DFT results

crystal	space group	case	functional	remark	result
amorphous In-Ga-Zn oxide (In:Ga:Zn = 4:2:3)	-	O atom (bonded to 4 In at 2.08 to 2.19 Å), defect-free, quenched sample 2	LAK on r2SCAN geometries	such values missed their lab check; a learned potential made the glass	¹⁷O quadrupole coupling C_Q (eQV_zz/h) 1.05 MHz
Tl + Bi system (two neutral atoms in free space)	-	lowest electronic state found, spin-unrestricted	scalar-relativistic r2SCAN	-	net unpaired electron count at an internuclear distance of 1.8 Å 0.00; net unpaired electron count at an internuclear distance of 2 Å 0.00; net unpaired electron count at an internuclear distance of 2.2 Å 2; net unpaired electron count at an internuclear distance of 2.4 Å 2; net unpaired electron count at an internuclear distance of 2.6 Å 2
amorphous In-Ga-Zn-O (In:Ga:Zn = 2:1:1)	-	Zn atom (bonded to 4 O; 3.15 Å from the defect) at an O vacancy holding two H (charge 0; as two H on metals; the missing O was bonded to 4 In; nearest metals In at 1.9 Å, In at 2.4 Å, In at 2.6 Å, In at 3.5 Å and In at 3.6 Å)	r²SCAN	such values missed their lab check; a learned potential made the glass; includes a lasting rearrangement of the glass	⁶⁷Zn quadrupole coupling constant (C_Q) 23.1 MHz; EFG tensor asymmetry 0.43
the 180° domain wall on (10-10) in wurtzite Al0.500Sc0.250Y0.250N	-	the zigzag inversion boundary IDB*, one random arrangement of 216 sites	LDA on r2SCAN+rVV10 geometries	not checked against measurements	DW energy 148 mJ/m²; average domain wall migration barrier per unit area for a one-step advance of a flat wall 212 mJ/m²
polar o-ZrO2 with 12.5% of the cations replaced by La and 3.12% of the O sites left vacant as compensation	-	(001) film at +2% biaxial strain, one quasi-random Zr28La4O62 cell, single domain, axis 1 the long one and 3 along the polarization as counted from fluorite	LDA	not checked against measurements; the polar phase is strongly distorted	piezoelectric stress coefficient e33 -0.56 C/m2; piezoelectric stress coefficient e31 -0.70 C/m2; piezoelectric stress coefficient e32 -1.06 C/m2; piezoelectric stress coefficient e15 0.04 C/m2; piezoelectric stress coefficient e24 0.86 C/m2
alpha-alumina	R-3c	La replacing Al, charge +1, spin 1/2, about C1 symmetry, nucleus: Al with 6 O at 1.78 to 2.22 Å, 2.22 Å from the atom with the most spin	HSE06	the isotropic part lacks core polarization	isotropic component of the aluminum-27 hyperfine interaction -20.8 MHz; axial hyperfine coupling constant b of ²⁷Al with A∥ = a + 2b 0.39 MHz
NH adlayer on the Al/Ni-terminated NiAl(110) surface	-	0.94 nm² cell	r2SCAN+rVV10//rev-vdW-DF2	not checked against measurements; the surface itself rearranges	mean energy of formation per adsorbate from NH3(g) and H2(g) at 10.7 per nm² -0.28 eV; mean energy of formation per adsorbate from NH3(g) and H2(g) at 12.8 per nm² -0.17 eV
hydroxylated α-cristobalite SiO2(101) with 4.9 single silanols per nm²	-	reaction O-SiMe2(NMe2)* + H → O-SiMe(NMe2)(CH2)* + H2 (hydrogen abstraction by a radical; following O-H* + SiMe2(NMe2)2 → O-SiMe2(NMe2)* + HNMe2; the grafted Si is bonded to one O of the surface), 1.63 nm² cell	ωB97M-V//r2SCAN+rVV10	not checked against measurements	adsorption energy of the reactant before it reacts (negative values mean binding) 0.02 eV; reaction energy with both reactants and products at infinite separation 0.02 eV; ΔE_rxn from the separated reactants to the adsorbed products, prior to desorption -0.07 eV; product desorption energy 0.08 eV
W2N (fcc metal with ordered N in half of its octahedral holes)(001) / bcc W(110) junction	-	listed from the bottom up, matched at 3:8 surface cells, strained by up to 2.3%, each crystal's close-packed rows turned from the last one's by 8°	r²SCAN	an idealized interface; a lower structure may exist	interlayer spacing (between the lower W2N and the upper W) 2.66 Å; shortest distance from N atoms in the lower W2N to atoms of the upper W slab 3.47 Å; shortest W-W distance (between the lower W2N and the upper W) 2.67 Å
CH3NCH adsorbed on the (100) facet of RuAl with Al as the terminating layer	-	-	rev-vdW-DF2	this method missed its lab check	formation energy relative to CH4(g), NH3(g) and H2(g) 1.80 eV
gaseous NiCl2(cod)	-	name: dichloro(1,5-cyclooctadiene)nickel	ωB97X-D3(BJ)	-	ZPVE 5.106 eV
dissociation of adsorbed CHCHCCH into adsorbed CHCCHC and H on Cu(111)	-	-	optB88-vdW//rev-vdW-DF2	the same calculation in rev-vdW-DF2 missed its lab check	intrinsic activation energy of the surface step, from the adsorbed reactant 1.75 eV
dissociative ionization of gaseous Re(NH2) to Re + NH2⁺ + 2 e⁻ by electron impact	-	-	r2SCAN-D4//ωB97X-D3(BJ)	not checked against measurements	thermochemical threshold at 0 K 13.93 eV
Al_N in the TiN(001)/m-ZrO2(010)/TiN(001) stack	-	2.4 Å from the electrode's outer plane at interface 1, at a site bonded to 5 Ti, 9.2×10¹³ per cm²	HSE06	one site in one model; the defect moves or rebonds away from this site; includes another atom's leaving its site; includes a wider rearrangement of the stack; only its sign was checked against measurements	shift in electron barrier height (positive if the EWF increases) -0.11 eV
gaseous N,N'-diisopropylformamidine (HiPr-fmd)	-	N atom (bonded to H and 2 C), isolated molecule	PBEsol ΔSCF on r2SCAN+rVV10 geometries	-	vacuum-referenced N 1s core-level binding energy calibrated against one experimental peak 405.07 eV; N 1s core-level shift with respect to N bound to 3 H atoms in gaseous NH3 -0.45 eV
a-Ta2O5	-	one He atom, at one cell's bottleneck, in a ring of 5 Ta and 5 O atoms, centred 1.88 Å from the nearest atom of the undisturbed glass, closest contact He to O 2.15 Å	PBE0-D3(BJ) on r2SCAN+rVV10 geometries	not checked against measurements; a learned potential made the glass	energy barrier for permeation from the gas phase to the highest saddle point on the most favourable path through the glass 0.75 eV; diffusion barrier (highest point on the lowest-barrier path through the glass, relative to the lowest-energy site) 0.75 eV
amorphous InGaZnO4 generated with a cooling rate of 270 K/ps	-	O atom (bonded to 1 In, 1 Ga and 2 Zn at 1.89 to 2.17 Å), defect-free, quenched sample 6	r2SCAN with semicore states	such values missed their lab check; a learned potential made the glass	¹⁷O quadrupole coupling C_Q (eQV_zz/h) 1.82 MHz
2H-tungsten disulfide	P6_3/mmc	Sc replacing W	r2SCAN+rVV10 with HSE06 band edges	less sure for a partly filled d or f shell; a charge may not be stable; an unsure finite-size correction; this method missed its lab check	(2-/3-) thermodynamic transition level above the valence band edge 1.57 eV; (2-/3-) thermodynamic transition level below the conduction band edge 0.01 eV
rocksalt lanthanum monotelluride	-	r2SCAN structure	r2SCAN + Boltzmann transport with a constant mean free path	not checked against measurements; without dispersion, so weakly bound layers or chains may lie too far apart	transverse orbital magnetoresistance Δρ/ρ at Bλ = 100 T nm (averaged over three axes) 0.54 %; transverse orbital magnetoresistance Δρ/ρ at Bλ = 1000 T nm (averaged over three axes) 10 %; orbital contribution to the longitudinal magnetoresistance at Bλ = 100 T nm, averaged over x, y and z 0.38 %; orbital contribution to the longitudinal magnetoresistance at Bλ = 1000 T nm, averaged over x, y and z 2.5 %
diamond-cubic Ge	Fd-3m	Hg on Ge's site, net spin 2 μB at charge 0 and 1 μB at charge -1	HISS	the spin is unsure; a real capture probably passes through an excited state; the carrier changes its orbital on the way; such barriers missed their lab check, and real ones can be far lower	non-radiative electron-capture barrier by Marcus theory, starting from charge state 0 2.25 eV; Marcus activation energy for hole capture by the defect in charge state -1 0.05 eV
gas-phase ion-pair formation e⁻ + AlMe2(OH2) → AlMe(OH2)⁺ + CH3⁻ + e⁻	-	-	r2SCAN-D4//ωB97X-D3(BJ)	not checked against measurements	thermochemical threshold at 0 K 8.65 eV
Fe + Co system (two neutral atoms in free space)	-	lowest electronic state found, classical scattering by the repulsive part of the potential, by centre-of-mass energy	scalar-relativistic PBE0	not checked against measurements	transport cross section at 100 eV 2.96 Å²; transport cross section at 300 eV 1.87 Å²; transport cross section at 1000 eV 1.03 Å²; transport cross section at 3000 eV 0.550 Å²
Zn(NH2) → Zn + NH2 (gas phase)	-	-	ωB97M-V//ωB97X-D3(BJ)	not checked against measurements	0 K bond dissociation energy 1.01 eV
gas-phase reaction InH2(OEt) → InH + EtOH	-	-	PBE0-D3(BJ)	-	absolute wavenumber of the transition state's imaginary normal mode 1308 cm⁻¹; d(In-H) of the breaking bond in the transition state 1.770 Å; d(In-O) of the breaking bond in the transition state 2.174 Å; r‡(O···H), forming 1.504 Å